Calculated properties

Task: estimate the r2SCAN+rVV10 result for Ra2Ba2O(O2)3 (Pmma).
Answer: V/N 18.6 Å³/atom

Q: What does r2SCAN+rVV10 give for rhombohedral CuSc2AsS2(01-18) (R3m)?
A: The surface energy γ is 0.78 J/m².

Q: What does DFT (r2SCAN) give for monoclinic Gd2MgHfO6 (gadolinium magnesium hafnium oxide) (P21/c)?
A: The V/N is 12.3 Å³/atom.

Task: estimate the DFT (r2SCAN) result for a neutral O vacancy in CdSc4Hf(AsO4)6 (Imm2).
Answer: net moment change per monovacancy (ΔM_vac) 0.00 Bohr magnetons